First-principles data

beta-Ga2O3, chlorine-on-oxygen substitution complexed with a lithium-on-gallium substitution, charge 0, spin 1/2, on the Ga site with 4 O at a mean 1.84 Å and the O site with 3 Ga at a mean 1.91 Å, about C1 symmetry, nucleus: Ga with 4 O at 1.83 to 1.86 Å, 3.28 Å from the atom with the most spin
functional: DD-PBE0 on HSE06 geometries
remark: the sign means little, as η is near 1
quadrupole coupling eQVzz/h of ⁶⁹Ga: 17.8 MHz

wurtzite GaN in P63mc, fluorine-on-nitrogen substitution complexed with a manganese-on-gallium substitution, charge +1, spin 5/2, about Cs symmetry, nucleus: Ga with 4 N at 1.90 to 1.97 Å, 3.2 Å from the atom with the most spin, mean of 2 alike
functional: r2SCAN on HSE06 geometries
remark: the sign means little, as η is near 1
quadrupole coupling eQVzz/h of ⁶⁹Ga: 11.3 MHz